DFT results

YAgAl4Ge2 [R-3m, #166], copper-on-silver substitution, on 1 of 4 sublattice sites; r²SCAN; density of states within about 0.4 eV of the Fermi level 0.201 states/eV per atom
SnSi3C2Ge2 [P3m1], neutral Sn vacancy (site 2 of 2), 48-atom cell; rev-vdW-DF2; density of states within about 0.4 eV of the Fermi level 0.166 states/eV per atom
ZrCoNiSn [F-43m, #216], iridium-on-cobalt substitution, on 1 of 8 sublattice sites; r²SCAN (remark: doubtful: a missing or small moment may come from starting with too little spin, or none); density of states within about 0.4 eV of the Fermi level 0.873 states/eV per atom
YNiB4 [I4/mmm, #139], neutral missing nickel atom, cell size N_atoms = 24; r2SCAN+rVV10; density of states within about 0.4 eV of the Fermi level 0.258 states/eV per atom